With DFT-PBEsol, we obtain for Ca substituting for Gd (CaGd) in gadolinium aluminum silicide (GdAl$_2$Si$_2$) in P$\bar{3}$m1 (on 1 of 6 sublattice sites) a ΔE$_{sub}$ of 0.55 eV.

With DFT-HSE06, we obtain for Cd substituting for Mg (CdMg) in Mg-Nb-Ga compound MgNbGa$_2$ in P4/mmm (on 1 of 8 sublattice sites) a ΔE$_{sub}$ of 0.57 eV.

With PET-MAD-S 1.6 (machine-learned potential), we obtain for Ca substituting for Y (CaY) (6-fold site) in Y-Ni-Ga compound YNi$_3$Ga$_2$ in P6/mmm (on 1 of 6 sublattice sites) a ΔE$_{sub}$ of 0.45 eV.

Calculations on Mo substituting for Ti (MoTi) in Zr-Ti-Ga compound Zr$_2$TiGa$_2$ in C2/m (on 1 of 7 sublattice sites) with DFT-HSE06 yield a ΔE$_{sub}$ of 0.63 eV.

With MACE-MPA-0 (machine-learned potential), we obtain for Tl substituting for Al (TlAl) in La-Ga-Al compound LaGa$_6$Al in P4/mmm (on 1 of 4 sublattice sites) a ΔE$_{sub}$ of 1.16 eV.

With DFT-r2SCAN, we obtain for Cd substituting for In (CdIn) in Mg-La-Ag-In compound MgLaAgIn in F$\bar{4}$3m (on 1 of 8 sublattice sites) a ΔE$_{sub}$ of 0.24 eV.

With PET-MAD-S 1.6 (machine-learned potential), we obtain for a substitutional Na impurity (Na$_\text{V}$) in V (vanadium) in Im$\bar{3}$m (on 1 of 32 sublattice sites) a ΔE$_{sub}$ of 3.63 eV.

Calculations on Zn substituting for Ti in tetragonal SrTiO3 in I4/mcm (1 in 8) with DFT-r2SCAN yield a ΔE$_{sub}$ of 9.24 eV.

Calculations on Sb substituting for Sn (Sb$_\text{Sn}$) in Ta-V-Sn compound Ta$_5$VSn$_2$ in P$\bar{4}$m2 (on 1 of 8 sublattice sites) with DFT-HSE06 (remark: doubtful: it includes the strain energy of another functional's geometry) yield a ΔE$_{sub}$ of -0.58 eV.

With rVV10, we obtain for Cl substituting for S (Cl$_\text{S}$) (site 2 of 3) in ordered VPtS$_{1.5}$Se$_{2.5}$ in Cm (on 1 of 6 sublattice sites) (remark: doubtful: it relaxed to a cell whose proportions differ from the given one's by over 8%) a ΔE$_{sub}$ of 0.05 eV.

Calculations on S substituting for P (SP) in calcium rhodium phosphide (CaRhP) in P2$_1$3 (on 1 of 8 sublattice sites) with PET-MAD-S 1.6 (machine-learned potential) yield a ΔE$_{sub}$ of -0.24 eV.

With DFT-HSE06, we obtain for S substituting for I in SrAcO2I in I4mm (1 in 5) (remark: doubtful: it includes the strain energy of another functional's geometry) a ΔE$_{sub}$ of 2.57 eV.